DD-PBE0 on HSE06 geometries run on GaN, Al–Ca complex (Al_Ga–Ca_Ga), charge +1, spin 1, about C1 symmetry, nucleus: Ga with 4 N at 1.91 to 1.98 Å, 4.07 Å from the atom with the most spin (remark: the isotropic part lacks core polarization) finished: isotropic ⁶⁹Ga hyperfine coupling a = -41.6 MHz, axial ⁶⁹Ga hyperfine coupling b (A∥ = a + 2b) = 0.90 MHz
PBEsol on HSE06 geometries run on beta-Ga2O3, Pb substituting for Ga (Pb_Ga), charge 0, spin 1/2, on the Ga site with 6 O at a mean 2.00 Å, about Cs symmetry, nucleus: Ga with 6 O at 1.92 to 2.10 Å, 5.49 Å from the atom with the most spin, mean of 2 alike (remark: this charge is never the stable one; the isotropic part lacks core polarization) finished: isotropic ⁶⁹Ga hyperfine coupling a = 27.5 MHz, axial ⁶⁹Ga hyperfine coupling b (A∥ = a + 2b) = 0.17 MHz